DFT results

Bi2Cu4S5 [R-3m] by r²SCAN => mass density 6.53 g/cm^3
CaMnMo2O8 [I-4m2] by r²SCAN+U => mass density 4.09 g/cm^3
SrAuF6 [C2/m] by r²SCAN => mass density 5.81 g/cm^3
Si2(CN2)N2 [Aea2] by r²SCAN (remark: elastically unstable) => mass density 2.23 g/cm^3
NiPt9Ga2 [P4/mmm] by r²SCAN => mass density 18.3 g/cm^3
C7H9CuMo3N5O10 [P21/m] by r²SCAN+rVV10 => mass density 3.00 g/cm^3
BaGa(PO4)2 [C2/m] by r²SCAN => mass density 4.08 g/cm^3
BaNi2SbAs [P4/nmm] by r²SCAN => mass density 7.31 g/cm^3
double perovskite Sr2YbNbO6 by r²SCAN => mass density 6.45 g/cm^3
SrBi2HfO6 [R3] by r²SCAN (remark: elastically unstable) => mass density 8.23 g/cm^3
BaMgAs2 [Fmm2] by r²SCAN+rVV10 => mass density 4.79 g/cm^3
Pd2AuIn [Fm-3m] by r²SCAN (remark: elastically unstable) => mass density 13 g/cm^3
NbNi14Al [P4/mmm] by r²SCAN => mass density 8.86 g/cm^3
Rb3FeF6 [Fm-3m] by r²SCAN+U => mass density 3.76 g/cm^3
orthorhombic Ruddlesden–Popper La-4310 [Cmce] by r²SCAN+U => mass density 7.09 g/cm^3; vs expt.: La4Ni3O10 (Fmmm): density = 7.16 g/cm³ (powder, 298 K, from literature cell parameters, X-ray density)
URh2B2C [I4/mmm] by r²SCAN => mass density 10.7 g/cm^3
PuOs2 [Fd-3m] by r²SCAN => mass density 19.2 g/cm^3; vs expt.: PuOs2 (MgZn2 type, P63/mmc): density = 19.2 g/cm³ (X-ray)
ScZr9O20 [P1] by r²SCAN => mass density 5.81 g/cm^3
CuScSnTe2Se [Cmcm] by r²SCAN => mass density 6.26 g/cm^3
LaAgW2O8 [C2/m] by r²SCAN => mass density 7.43 g/cm^3
Ag2HgSiO4 [Fmm2] by r²SCAN => mass density 7.34 g/cm^3
CaLaAgF6 [P3] by r²SCAN => mass density 5.38 g/cm^3
Ba2Au5Al [I4mm] by r²SCAN => mass density 9.93 g/cm^3
LaNiCuGa2 [P4/nmm] by r²SCAN => mass density 7.46 g/cm^3
La2Pt3Al4Si [P-4m2] by r²SCAN => mass density 8.51 g/cm^3
La4RhGe3 [Pmm2] by r²SCAN => mass density 6.95 g/cm^3
InTa4Se4S4 [F-43m] by r²SCAN => mass density 7.42 g/cm^3
MnFe2ZnC [P4/mmm] by r²SCAN => mass density 7.00 g/cm^3
Zr4NiAg [P4/mcc] by r²SCAN (remark: elastically unstable) => mass density 7.41 g/cm^3
Ca2RuGa [R3m] by r²SCAN+rVV10 => mass density 3.76 g/cm^3
Sr2Ag4SnSb3 [P-4m2] by r²SCAN+rVV10 => mass density 7.10 g/cm^3
Zr10Sn3Bi3 [P-62m] by r²SCAN => mass density 8.45 g/cm^3